compound	symmetry	case	functional	result
VZnAgO₄	I4̄, tetragonal	-	mBEEF	electron effective mass m* 1.44 m₀
Ta3Mo4	R-3m	(10-11) surface, 11.4 Å film	HISS	theoretical electronic band gap 0.00 eV